1. BaSrHf2O6 (space group Cmmm): DFT-r2SCAN computed largest gap near E_F 4.219 eV, computed occupied-unoccupied gap 4.219 eV
2. HP3-SiS2: HSE06@PBE computed largest gap near E_F 4.269 eV, computed occupied-unoccupied gap 4.269 eV